Calculated properties

| formula | symmetry | theory | result |
|---|---|---|---|
| BaSrTiTe4 | P21/m | HSE06 hybrid DFT | mean Te NN distance 2.581 angstrom |
| In2Si2TeS5 | Cm | r²SCAN+D3(BJ) | mean Te NN distance 2.487 angstrom; mean S NN distance 2.137 angstrom |